DFT results

- (11$\bar{2}$0)-oriented Zn$_2$STe surface (space group R3m), 8.1 Å film: PBEsol electron affinity (EA) 3.62 eV
- TiP-type ZrAs, neutral interstitial B, 32-atom cell: r2SCAN+D3(BJ)+SOC DOS within ~0.4 eV of E$_F$ 0.417 states/eV per atom
- LaYTa$_2$O$_8$ (space group C2): MACE-MPA-0+D3(BJ) (machine-learned potential) bulk elastic modulus 148 GPa
- WMoSe$_4$ (space group P$\bar{3}$m1), Bi at the Se position (site 2 of 4), 12.5% Bi: PBE (remark: doubtful) net spin magnetic moment per cell 0.140 Bohr magnetons, largest on-site spin moment 0.090 Bohr magnetons
- IrPd2NiGe2 (space group P-4m2), (001) surface, 19.1 Å film: r2SCAN+rVV10 (remark: doubtful: it includes the strain energy of another functional's geometry) surface energy 1.63 J/m^2
- (110)-oriented half-Heusler NbFeSb surface, 10.4 Å film: r2SCAN surface energy 2.12 J/m^2
- RuVO4 (space group Cmmm): AM05 DOS within ~0.2 eV of E$_F$ 0.572 states/eV per atom
- SnSiO4 (space group Cmmm), under +0.8% of biaxial strain in the (001) plane ({001} on the underlying tetragonal axes): AM05 calculated largest E$_g$ near the Fermi energy 1.742 eV, calculated HOMO-LUMO gap 1.742 eV
- Bi$_2$O$_2$Se (space group I4/mmm), N at the O position, 1 in 10: PBEsol a 3.884 Å, unit-cell parameter c 12.18 Å, average distance from the dopant site to its 4 nearest neighbors 2.255 Å, per-atom volume change ΔV/V$_0$ 0.556 %
- Mg$_2$HfSnO$_6$ (space group R3): PBEsol ΔE$_f$ -2.75 eV/atom
- Mg$_3$ZnGe$_2$Si$_2$N$_8$ (space group P1): PBE hole conductivity effective mass (directional harmonic mean) 1.361 m_e, enthalpy of mixing ΔH$_{mix}$ from the Pc end members Mg$_2$GeSiN$_4$ and Zn$_2$GeSiN$_4$ -4.081 meV per atom
- HfPtSSe3 (space group Pm), sheet, 2 layers: LDA calculated smallest direct gap 0.517 eV
- (100)-oriented HfGeO$_4$ surface (space group Cmmm), 12.9 Å film: vdW-DF2 (remark: doubtful: it includes the strain energy of another functional's geometry) surface energy 0.75 J/m^2
- ZnZrF6 (space group Fm-3m), O substituting for F, 16.7% O: PW91 net spin magnetic moment per cell 1 Bohr magnetons, largest on-site spin moment 0.692 Bohr magnetons
- (001)-oriented eta-AuSn$_4$ surface (space group Ccce), 13.0 Å film: PBEsol DOS within ~0.2 eV of E$_F$ 0.551 states/eV per atom
- In$_2$Ga$_2$Se$_3$Te (space group P3m1), Cd at the Ga position (next to 1 In and 3 Se), 1 in 8: PBEsol+D3(BJ) (remark: doubtful: the moment doesn't fit the electron count, so bands are partly filled on this k-mesh) net spin magnetic moment per cell 0.521 Bohr magnetons, largest on-site spin moment 0.017 Bohr magnetons
- In$_4$Ga$_2$PNAs$_4$ (space group C222): revPBE (remark: doubtful: it includes the strain energy of another functional's geometry) enthalpy of mixing ΔH$_{mix}$ from the I$\bar{4}$m2 end members In$_2$GaPAs$_2$ and In$_2$GaNAs$_2$ -4.277 meV per atom
- (010)-oriented PdNiSi$_2$ surface (space group Pmmn), 6.6 Å film: r2SCAN nearest-neighbor distance averaged over all atoms 2.342 Å, slab thickness d between the centres of the outermost atoms 4.878 Å, separation of the closest pair of atoms 2.277 Å
- HgIn, slab model of the (11$\bar{2}$0) surface, about 7 Å thick: LDA DOS within ~0.2 eV of E$_F$ 0.477 states/eV per atom
- TiWSi4 (space group F222): PW91 calculated band-gap energy 0.00 eV
- InAlS$_3$ (space group R32): PET-MAD-S 1.6+D3(BJ) (machine-learned potential) ΔE$_f$ -1.05 eV/atom
- (010)-oriented Ga$_2$AlAs$_3$ surface (space group Cm), 6.0 Å film: PBEsol surface energy 0.80 J/m^2
- Co$_5$Ni (space group P2/m): PBEsol ΔE$_f$ 0.01 eV/atom
- (11$\bar{2}$0)-oriented wurtzite GaSb surface (space group P6$_3$mc), 6.5 Å film: PBEsol+D3 (remark: doubtful: it includes the strain energy of another functional's geometry) surface energy 0.68 J/m^2